formula	symmetry	theory	result
Sr$_2$GaSiP	#11	r2SCAN+rVV10	distance between the nearest gallium and phosphorus atoms 2.28 Å; distance between the nearest gallium and silicon atoms 2.47 Å; distance between the nearest strontium and phosphorus atoms 2.92 Å
CeTl₂GeS₄	P2/m	r2SCAN+rVV10	distance between the nearest cerium and sulfur atoms 2.69 Å; distance between the nearest germanium and sulfur atoms 2.70 Å; distance between the nearest thallium and sulfur atoms 3.19 Å